{"formula": "the reaction Ir(MeCp)(chd)* → Ir(cyclo[CH2CHCHCHCHCH])(MeCp)* + H* on Ir(111) precovered with 1.2 (MeCp) per nm²", "case": "1.61 nm² cell, chd: 1,3-cyclohexadiene", "xc": "harmonic transition-state theory on RPBE//rev-vdW-DF2", "remark": "may be too fast, as any rise to the separated fragments isn't counted; the reactant is unbound in this method, so this means little", "log10 of the forward rate constant in s⁻¹ at 200 °C": 3.0, "log10 of the forward rate constant in s⁻¹ at 300 °C": 4.6, "log10 of the forward rate constant in s⁻¹ at 400 °C": 5.7}
{"formula": "loss of one H atom from adsorbed CH3CH(CH3)NCH2 to the Ni/Si-terminated NiSi(111) surface, leaving CH3CH(CH3)NCH* and H*", "xc": "harmonic transition-state theory on r2SCAN+rVV10//rev-vdW-DF2", "remark": "the same calculation in rev-vdW-DF2 missed its lab check on barriers", "log10 of the forward rate constant in s⁻¹ at 200 °C": 6.2, "log10 of the forward rate constant in s⁻¹ at 300 °C": 7.5, "log10 of the forward rate constant in s⁻¹ at 400 °C": 8.4, "log10 k_b (s⁻¹ per site, unit coverages) at 300 °C": 6.3, "reactive sticking coefficient at 300 °C (log10)": 0.0}
{"formula": "CH3NH* dissociation into CH3* and NH* on Rh(111)", "xc": "harmonic transition-state theory on r2SCAN+rVV10//rev-vdW-DF2", "remark": "the same calculation in rev-vdW-DF2 missed its lab check on barriers; the slab's lower magnetic state isn't used", "log10 of the forward rate constant in s⁻¹ at 200 °C": -1.7, "log10 of the forward rate constant in s⁻¹ at 300 °C": 0.9, "log10 of the forward rate constant in s⁻¹ at 400 °C": 2.7, "log10 k_b (s⁻¹ per site, unit coverages) at 300 °C": -3.8}
{"formula": "SiF2CH3* dissociation into CH3* and SiF2* on Mo(110)", "xc": "harmonic transition-state theory on r2SCAN+rVV10//rev-vdW-DF2", "remark": "the same calculation in rev-vdW-DF2 missed its lab check on barriers", "log10 of the forward rate constant in s⁻¹ at 200 °C": 6.7, "log10 of the forward rate constant in s⁻¹ at 300 °C": 7.6, "log10 of the forward rate constant in s⁻¹ at 400 °C": 8.3, "log10 k_b (s⁻¹ per site, unit coverages) at 300 °C": 6.0}
{"formula": "the reaction CH3C(C)CH* + O* → CH3C(C)C* + OH* on Ru(0001)", "xc": "harmonic transition-state theory on rev-vdW-DF2", "remark": "this method missed its lab check on barriers", "log10 k_fwd (s⁻¹ per site, unit coverages) at 200 °C": -3.7, "log10 k_fwd (s⁻¹ per site, unit coverages) at 300 °C": -0.7, "log10 k_fwd (s⁻¹ per site, unit coverages) at 400 °C": 1.4, "log10 k_b (s⁻¹ per site, unit coverages) at 300 °C": 5.7}
{"formula": "*MoCl4 + *SiI3 → *MoCl3 + *SiClI3 on Si-terminated Mo3Si(110)", "xc": "harmonic transition-state theory on rev-vdW-DF2", "remark": "this method missed its lab check on barriers", "log10 k_fwd (s⁻¹ per site, unit coverages) at 200 °C": 0.8, "log10 k_fwd (s⁻¹ per site, unit coverages) at 300 °C": 2.9, "log10 k_fwd (s⁻¹ per site, unit coverages) at 400 °C": 4.4, "log10 k_b (s⁻¹ per site, unit coverages) at 300 °C": 0.5}
{"formula": "reaction H2O* + I* → HI* + OH* on the Ni(111) surface", "xc": "harmonic transition-state theory on RPBE//rev-vdW-DF2", "log10 k_fwd (s⁻¹ per site, unit coverages) at 200 °C": -7.4, "log10 k_fwd (s⁻¹ per site, unit coverages) at 300 °C": -4.1, "log10 k_fwd (s⁻¹ per site, unit coverages) at 400 °C": -1.7, "log10 k_b (s⁻¹ per site, unit coverages) at 300 °C": 10.8}
{"formula": "loss of one H atom from adsorbed CH3CH2CH2 to the surface, forming CH3CHCH2* and H*, on Al-terminated Al3Ta(110)", "xc": "harmonic transition-state theory on optB88-vdW//rev-vdW-DF2", "remark": "the same calculation in rev-vdW-DF2 missed its lab check on barriers", "log10 of the forward rate constant in s⁻¹ at 200 °C": 2.9, "log10 of the forward rate constant in s⁻¹ at 300 °C": 4.7, "log10 of the forward rate constant in s⁻¹ at 400 °C": 6.0, "log10 k_b (s⁻¹ per site, unit coverages) at 300 °C": 10.7}
{"formula": "loss of one Cl atom from adsorbed SiCl2N(CH3)2 to the surface, forming SiClN(CH3)2* and Cl*, on Si-terminated CoSi2(111)", "xc": "harmonic transition-state theory on r2SCAN+rVV10//rev-vdW-DF2", "remark": "the same calculation in rev-vdW-DF2 missed its lab check on barriers", "log10 of the forward rate constant in s⁻¹ at 200 °C": 7.3, "log10 of the forward rate constant in s⁻¹ at 300 °C": 8.3, "log10 of the forward rate constant in s⁻¹ at 400 °C": 9.1, "log10 k_b (s⁻¹ per site, unit coverages) at 300 °C": 9.7}
{"formula": "the reaction SiH4* → SiH3* + H* on Si-terminated TiSi(210) (axes b < c < a)", "xc": "harmonic transition-state theory on r2SCAN+rVV10//rev-vdW-DF2", "remark": "the same calculation in rev-vdW-DF2 missed its lab check on barriers", "log10 of the forward rate constant in s⁻¹ at 200 °C": 10.7, "log10 of the forward rate constant in s⁻¹ at 300 °C": 11.2, "log10 of the forward rate constant in s⁻¹ at 400 °C": 11.5, "log10 k_b (s⁻¹ per site, unit coverages) at 300 °C": 10.0, "reactive sticking coefficient at 300 °C (log10)": 0.0}
{"formula": "the reaction H2* + O* → OH* + H* on Mo/N-terminated β-Mo2N(001)", "xc": "harmonic transition-state theory on RPBE//rev-vdW-DF2", "log10 k_fwd (s⁻¹ per site, unit coverages) at 200 °C": 7.4, "log10 k_fwd (s⁻¹ per site, unit coverages) at 300 °C": 8.3, "log10 k_fwd (s⁻¹ per site, unit coverages) at 400 °C": 9.0, "log10 k_b (s⁻¹ per site, unit coverages) at 300 °C": 8.1}
{"formula": "reaction SiH* → H* + Si* on Mo/Si-terminated tetragonal MoSi2(110)", "xc": "harmonic transition-state theory on r2SCAN+rVV10//rev-vdW-DF2", "remark": "the same calculation in rev-vdW-DF2 missed its lab check on barriers", "log10 of the forward rate constant in s⁻¹ at 200 °C": 10.2, "log10 of the forward rate constant in s⁻¹ at 300 °C": 10.7, "log10 of the forward rate constant in s⁻¹ at 400 °C": 11.0, "log10 k_b (s⁻¹ per site, unit coverages) at 300 °C": 10.7}
{"formula": "reaction Cu(acac)2* → Cu(acac)* + acac* on Al-terminated θ-CuAl2(001) precovered with 5.5 C2H5 per nm²", "case": "1.83 nm² cell, acac: acetylacetonate", "xc": "harmonic transition-state theory on RPBE//rev-vdW-DF2", "remark": "the surface itself rearranges; it may split as it lands; the layer rearranges into a higher form than its reference, and a lower one may exist; getting through the layer probably has a higher barrier; may be too fast, as any rise to the separated fragments isn't counted; the reactant is unbound in this method, so this means little", "log10 of the forward rate constant in s⁻¹ at 200 °C": -20.2, "log10 of the forward rate constant in s⁻¹ at 300 °C": -15.1, "log10 of the forward rate constant in s⁻¹ at 400 °C": -11.4}
{"formula": "reaction Ru(acac)3* → Ru(acac)2* + acac* on Al-terminated RuAl(100) precovered with 1.2 acac per nm²", "case": "1.61 nm² cell, acac: acetylacetonate", "xc": "harmonic transition-state theory on r2SCAN+rVV10//rev-vdW-DF2", "remark": "the same calculation in rev-vdW-DF2 missed its lab check on clean surfaces' barriers; the path may rise further; only an estimate, as no saddle converged; may be too fast, as any rise to the separated fragments isn't counted", "log10 of the forward rate constant in s⁻¹ at 200 °C": 11.9, "log10 of the forward rate constant in s⁻¹ at 300 °C": 11.9, "log10 of the forward rate constant in s⁻¹ at 400 °C": 12.0}
{"formula": "the reaction Ti(N(CH3)2)2(NH2)* + H* → Ti(N(CH3)2)(NH2)* + HN(CH3)2* on N/Ti-terminated TiN(100)", "xc": "harmonic transition-state theory on optB88-vdW//rev-vdW-DF2", "remark": "the same calculation in rev-vdW-DF2 missed its lab check on barriers; the saddle is only one stage's, and another may be higher; DFT didn't follow the whole path", "log10 k_fwd (s⁻¹ per site, unit coverages) at 200 °C": -2.8, "log10 k_fwd (s⁻¹ per site, unit coverages) at 300 °C": 0.0, "log10 k_fwd (s⁻¹ per site, unit coverages) at 400 °C": 1.9, "log10 k_b (s⁻¹ per site, unit coverages) at 300 °C": 4.0}
{"formula": "the reaction Co(CH2CHCH2)* + H* → Co* + CH3CHCH2* on Al/Co-terminated CoAl(110)", "xc": "harmonic transition-state theory on rev-vdW-DF2", "remark": "this method missed its lab check on barriers; the program warned about an electronic state", "log10 k_fwd (s⁻¹ per site, unit coverages) at 200 °C": -2.0, "log10 k_fwd (s⁻¹ per site, unit coverages) at 300 °C": 0.5, "log10 k_fwd (s⁻¹ per site, unit coverages) at 400 °C": 2.2, "log10 k_b (s⁻¹ per site, unit coverages) at 300 °C": 3.8}
{"formula": "the reaction cyclo[CH2CHCHCHCHCH]* → C6H6* + H* on Si-terminated C54-TiSi2(111)", "xc": "harmonic transition-state theory on rev-vdW-DF2", "remark": "this method missed its lab check on barriers", "log10 of the forward rate constant in s⁻¹ at 200 °C": 9.4, "log10 of the forward rate constant in s⁻¹ at 300 °C": 10.2, "log10 of the forward rate constant in s⁻¹ at 400 °C": 10.7, "log10 k_b (s⁻¹ per site, unit coverages) at 300 °C": 3.4}
{"formula": "RuCl4* + SiI3* → RuCl3* + SiClI3* on Ru/Si-terminated RuSi(110) (CsCl-type)", "xc": "harmonic transition-state theory on RPBE//rev-vdW-DF2", "remark": "the path may rise further; only an estimate, as no saddle converged; further bonds break past the saddle", "log10 k_fwd (s⁻¹ per site, unit coverages) at 200 °C": -1.3, "log10 k_fwd (s⁻¹ per site, unit coverages) at 300 °C": 1.3, "log10 k_fwd (s⁻¹ per site, unit coverages) at 400 °C": 3.1, "log10 k_b (s⁻¹ per site, unit coverages) at 300 °C": 6.8}
{"formula": "the reaction CH2NH* → CH2* + NH* on Al-terminated γ-TiAl(110)", "xc": "harmonic transition-state theory on RPBE//rev-vdW-DF2", "log10 of the forward rate constant in s⁻¹ at 200 °C": 6.4, "log10 of the forward rate constant in s⁻¹ at 300 °C": 7.6, "log10 of the forward rate constant in s⁻¹ at 400 °C": 8.5, "log10 k_b (s⁻¹ per site, unit coverages) at 300 °C": -4.6, "reactive sticking coefficient at 300 °C (log10)": -4.3}
{"formula": "H loss from cyclic CH2CH2CH2CH2CH* to cyclic CH2CH2CH2CHCH* and adsorbed H on Si-terminated NiSi2(111)", "xc": "harmonic transition-state theory on optB88-vdW//rev-vdW-DF2", "remark": "the same calculation in rev-vdW-DF2 missed its lab check on barriers", "log10 of the forward rate constant in s⁻¹ at 200 °C": -1.3, "log10 of the forward rate constant in s⁻¹ at 300 °C": 1.2, "log10 of the forward rate constant in s⁻¹ at 400 °C": 3.0, "log10 k_b (s⁻¹ per site, unit coverages) at 300 °C": 4.2}